| Crystal | Space group | Case | Method | Remark | Surface energy γ [J/m²] |
|---|---|---|---|---|---|
| YbMn2Ge2 | I4/mmm | (100) surface, 3.9 Å film | HISS | doubtful: it includes the strain energy of another functional's geometry | 1.09 |
| Hf₂Se₃(010) | #11 | slab thickness = 7.3 Å | r2SCAN+D3(BJ) | - | 1.02 |
| In₆GaBi₂(110) | #12 | slab thickness = 9.3 Å | DFT (LDA) | doubtful: it includes the strain energy of another functional's geometry | 0.47 |
| CsTiSeS₂(100) | #2 | slab thickness = 10.8 Å | GAM | doubtful: it includes the strain energy of another functional's geometry | 0.18 |
| Pb₃S₂Se(010) | #71 | slab thickness = 12.0 Å | DFT (PBEsol) | - | 0.22 |
| Y₂ZnIn(110) | #123 | slab thickness = 5.1 Å | r2SCAN+SOC | - | 1.11 |
| GaAl₄P₂As₃(112̄0) | #160 | slab thickness = 7.9 Å | DFT (LDA) | doubtful: it includes the strain energy of another functional's geometry | 0.92 |
| Y3GeTe2 | Immm | (100) surface, 6.3 Å film | r2SCAN+SOC | doubtful: it includes the strain energy of another functional's geometry | 1.15 |
| CoNi(101̄1) | #166 | slab thickness = 8.5 Å | DFT (PBEsol) | - | 2.71 |
| BaAg₂AlSe₄(100) | #23 | slab thickness = 10.4 Å | DFT (r2SCAN) | doubtful: a label or description may not fit the structure that was computed | 0.39 |
| KCN(010) | #9 | slab thickness = 10.9 Å | optB86b-vdW | doubtful: it includes the strain energy of another functional's geometry | 0.29 |
| VPd(100) | #62 | slab thickness = 4.6 Å | DFT (PBEsol) | - | 1.98 |
| EuPdP(112̄0) | #194 | slab thickness = 6.2 Å | HSE12 | doubtful: it includes the strain energy of another functional's geometry | 1.19 |
| AgInSn | F-43m | (110) surface, 9.3 Å film | WC | - | 0.64 |
| HgGa₄Sb₄Te(112̄0) | #160 | slab thickness = 4.4 Å | DFT (r2SCAN) | - | 0.36 |
| Ti₂TaNi₂Al₅(100) | #127 | slab thickness = 4.3 Å | EAM (force field) | - | 1.22 |
| ScNiSn(100) | #62 | slab thickness = 9.9 Å | HSE12 | doubtful: it includes the strain energy of another functional's geometry | 1.73 |
| Sc₄Cu₂ZnAl(112̄0) | #166 | slab thickness = 11.6 Å | hybrid DFT (HSE06) | doubtful: it includes the strain energy of another functional's geometry | 1.40 |
| Ti₄Nb₃Pt₂(0001) | #164 | slab thickness = 8.4 Å | DFT (r2SCAN) | - | 3.76 |
| Ba₄Bi₂S(010) | #12 | slab thickness = 9.6 Å | hybrid DFT (HSE06) | - | 0.55 |
| Ni4Zn | R-3m | (10-11) surface, 6.5 Å film | MACE-MPA-0 (machine-learned potential) | - | 2.17 |
| Na₆OTe₂(101̄0) | #164 | slab thickness = 17.6 Å | hybrid DFT (HSE06) | - | 0.38 |
| TaMoAs₂(101̄0) | #164 | slab thickness = 5.7 Å | DFT (r2SCAN) | - | 1.19 |
| CaMg₅P₄(112̄0) | #164 | slab thickness = 6.3 Å | DFT (LDA) | doubtful: it includes the strain energy of another functional's geometry | 1.09 |